{"compound": "Hf3TiN4", "space_group": "P4/mmm", "system": "neutral nitrogen vacancy defect (VN) (next to 2 Hf and 4 Ti), 32-atom cell", "method": "DFT-r2SCAN", "DOS within ~0.4 eV of E_F [states/eV per atom]": 0.334}
{"compound": "ThAsS", "space_group": "P4/nmm", "system": "(100) surface, 4.0 Å film", "method": "DFT-r2SCAN", "E_vac − E_F [eV]": 4.84}
{"compound": "Ca4Zn2N2BiSb", "space_group": "Pm", "method": "DFT-PBEsol", "B_0 [GPa]": 53}
{"compound": "LaIrSn3", "space_group": "I4mm", "system": "(100) surface plane, 11.9 Å film", "method": "DFT-HSE06", "calculated E_gap [eV]": 0.00}
{"compound": "MgCu2-type PuAl2", "system": "lanthanum dopant on a plutonium site (LaPu), 1 in 16", "method": "DFT-PBEsol", "remark": "doubtful: the moment doesn't fit the electron count, so bands are partly filled on this k-mesh", "calculated energy gap between occupied and unoccupied states [eV]": 0.000}
{"compound": "CrAl8", "space_group": "I4/mmm", "system": "(001) surface, 3.9 Å film", "method": "DFT-r2SCAN", "remark": "doubtful", "DOS within ~0.2 eV of E_F [states/eV per atom]": 0.563, "spin polarization ratio near the Fermi energy [%]": -11.09}
{"compound": "Hf3Te2", "space_group": "I4/mmm", "system": "magnesium dopant on a hafnium site (MgHf) (13-fold site), 1 in 15", "method": "mBEEF", "remark": "doubtful: it includes the strain energy of another functional's geometry", "substitutional energy [eV]": 0.81}
{"compound": "BaVRuO6", "space_group": "P312", "method": "r2SCAN+D3(BJ)-ATM", "remark": "not the ground state; doubtful: it includes the strain energy of another functional's geometry", "enthalpy of formation [eV atom⁻¹]": -2.19}
{"compound": "CoPt2Ge4", "space_group": "C2/m", "system": "(110) surface plane, 9.5 Å film", "method": "DFT-PBEsol", "DOS within ~0.2 eV of E_F [states/eV per atom]": 0.393}
{"compound": "La3AuAl3Si2", "space_group": "P-62m", "method": "r2SCAN+SOC", "DOS within ~0.2 eV of E_F [states/eV per atom]": 0.448}
{"compound": "SnGe5Si2", "space_group": "I-4", "system": "indium dopant on a tin site (InSn), 12.5% In", "method": "DFT-PBEsol", "calculated energy gap between occupied and unoccupied states [eV]": 0.000}
{"compound": "Ti3Pd7", "space_group": "C2/m", "method": "DFT-r2SCAN", "enthalpy of formation [eV atom⁻¹]": -0.64}
{"compound": "La3YCu4S4Te4", "space_group": "P1", "method": "DFT-r2SCAN", "cell volume per atom [Å³/atom]": 23.3}
{"compound": "LaAg5", "space_group": "F-43m", "system": "neutral Ag vacancy (6-fold site), 24-atom cell, La-rich", "method": "DFT-PBEsol", "ΔE_f [eV]": 0.64}
{"compound": "ferroelectric lithium metaniobate", "system": "silicon dopant on a lithium site (SiLi), 12.5% Si", "lab value": "undoped LiNbO3 (R3c): band gap 4.0 eV (approximate value)", "method": "DFT-PBEsol", "remark": "doubtful: the moment doesn't fit the electron count, so bands are partly filled on this k-mesh", "calculated largest gap near E_F [eV]": 3.051, "calculated energy gap between occupied and unoccupied states [eV]": 0.000}
{"compound": "magnesium selenide", "space_group": "Cm", "method": "MS1", "effective mass of electrons [m_0]": 0.23}
{"compound": "Pt4PdAu", "space_group": "P4/mmm", "system": "neutral platinum-on-gold antisite defect (PtAu), 24-atom cell, from the pure elements", "method": "BEEF-vdW", "ΔE_f [eV]": -0.02}
{"compound": "Y5ScGa2O2", "space_group": "Amm2", "method": "DFT-PBEsol", "polycrystalline longitudinal sound velocity [km s⁻¹]": 5.318, "shear sound speed (polycrystalline) [km s⁻¹]": 3.079, "Debye temperature from elastic wave velocities [K]": 376.7}
{"compound": "Ca2RhPt3", "space_group": "R-3m", "system": "gold dopant on a platinum site (AuPt), 1 in 12", "method": "DFT-PBEsol", "substitutional energy [eV]": 0.61}
{"compound": "LiScF4", "space_group": "I41/a", "system": "Br substituting for F, 1 in 16", "method": "r2SCANh", "calculated largest gap near E_F [eV]": 5.835, "calculated energy gap between occupied and unoccupied states [eV]": 5.835}
{"compound": "Mn3PtS8", "space_group": "R-3m", "system": "sheet, 1 layer", "method": "r2SCAN+rVV10", "enthalpy of formation [eV atom⁻¹]": -0.71}
{"compound": "NaAlSe2", "space_group": "I-42d", "method": "DFT-HSE06", "lattice parameter a [angstrom]": 6.572, "c [angstrom]": 9.797}
{"compound": "Ga2AlSb3", "space_group": "Pmm2", "system": "neutral antimony vacancy defect (VSb) (site 1 of 4), 24-atom cell, from the pure elements", "method": "SOGGA11", "remark": "doubtful: it includes the strain energy of another functional's geometry", "ΔE_f [eV]": 2.62}
{"compound": "Cs4IrS3O", "space_group": "P1", "method": "DFT (LDA)", "remark": "not the ground state; doubtful: the smearing may have much effect on the result", "total magnetic moment per atom [Bohr magnetons per atom]": 0.24}